Calculations on chalcopyrite copper gallium ditelluride (I-42d, tetragonal) with r2SCAN+rVV10 yield a shear modulus of 28 GPa and a Young's modulus of 73 GPa. Experimentally, it has a Young's modulus of 60.4 GPa (chalcopyrite, ultrasound).

With r2SCAN+U, we obtain for strontium nickelate (P6<sub>3</sub>cm, hexagonal) a shear modulus of 51 GPa and a Young's modulus of 131 GPa.

Calculations on KTa<sub>2</sub>W<sub>4</sub>N<sub>8</sub> (Pmm2, orthorhombic) with r²SCAN yield a shear modulus of 79 GPa and a Young's modulus of 205 GPa.

Calculations on Co<sub>5</sub>Ga<sub>2</sub>C (Cmmm, orthorhombic) with r²SCAN yield a shear modulus of 65 GPa and a Young's modulus of 175 GPa.

Calculations on Cr2ZrC6Te4 (P-3m1) with r²SCAN yield a shear modulus of 29 GPa and a Young's modulus of 73 GPa.

Calculations on Cs<sub>6</sub>Ag<sub>3</sub>Ta<sub>2</sub>SbTe<sub>12</sub> (Fddd, orthorhombic) with r2SCAN+rVV10 yield a shear modulus of 6 GPa and a Young's modulus of 15 GPa.

Calculations on La2AlN3 (C2/c) with r²SCAN yield a shear modulus of 66 GPa and a Young's modulus of 170 GPa.

Calculations on CaSi(BO<sub>3</sub>)<sub>2</sub> (R-3, rhombohedral) with r²SCAN yield a shear modulus of 84 GPa and a Young's modulus of 212 GPa.

Calculations on KNaCa<sub>2</sub>Gd<sub>4</sub>Al<sub>2</sub>Ti<sub>2</sub>O<sub>16</sub> (Cmm2, orthorhombic) with r²SCAN yield a shear modulus of 56 GPa and a Young's modulus of 145 GPa.

Calculations on ZrTiB<sub>4</sub> (P6/mmm, hexagonal) with r²SCAN yield a shear modulus of 250 GPa and a Young's modulus of 562 GPa.

Calculations on NdThNi<sub>4</sub> (P6/mmm, hexagonal) with PBEsol yield a shear modulus of 23 GPa and a Young's modulus of 64 GPa.

With r²SCAN, we obtain for W4O13 (P1) a shear modulus of 39 GPa and a Young's modulus of 104 GPa.

With r2SCAN+rVV10, we obtain for Li<sub>2</sub>MgSnSe<sub>4</sub> (P2<sub>1</sub>, monoclinic) a shear modulus of 13 GPa and a Young's modulus of 35 GPa.

Calculations on PdPt<sub>2</sub>Ag<sub>12</sub>Au<sub>21</sub> (P-3m1, trigonal) with r²SCAN yield a shear modulus of 30 GPa and a Young's modulus of 84 GPa.

With r²SCAN, we obtain for CoAlSi (F-43m, cubic) a shear modulus of 61 GPa and a Young's modulus of 163 GPa.

With r²SCAN, we obtain for Zr<sub>3</sub>V<sub>2</sub>Si<sub>3</sub>C (P6<sub>3</sub>/mcm, hexagonal) a shear modulus of 123 GPa and a Young's modulus of 291 GPa.